crystal; case; functional; remark; result
C on O's site with added H near the interface of amorphous Al2O3 on β-Ga2O3(-201); β-Ga2O3, d = 0.8 Å from interface 1; TASK; "one site in one model; the passivant doesn't stay bonded at the defect; the defect moves or rebonds away from this site; includes a wider rearrangement of the stack; an unsure charge correction; the same calculation in HSE06 missed its lab check"; (+7/+5) charge-state transition level above the valence-band edge of β-Ga2O3 1.59 eV
near-interfacial V_O center in the SiO2 (amorphous)/β-Ga2O3(010) stack; 0.4 Å deep in the a-SiO2 layer measured from interface 1, bonded to 2 Ga and 1 Si; HISS; "one site in one model; not converged with the cell's size; the same calculation in HSE06 missed its lab check"; (+2/0) charge-state transition level above the valence-band edge of β-Ga2O3 3.79 eV